Computed values

Compound & Space group & Case & Functional & Result \\
\hline
TiMo$_{2}$NbC$_{4}$ & Pmm2, orthorhombic & - & LDA & formation energy from the elements -0.40 eV per atom \\
TaTi2SiC4 & P3m1 & -0.8% uniaxial strain along [0001] & LDA & V/N 12.3 Å³/atom \\
Cs$_{2}$PbBr$_{6}$ & Fm-3m, cubic & - & PET-OMat-S+D3(BJ) (machine-learned potential) & formation energy from the elements -1.42 eV per atom \\
TaTiZnGa & I-4m2 & - & HSE03+SOC & calculated electronic band gap 0.00 eV \\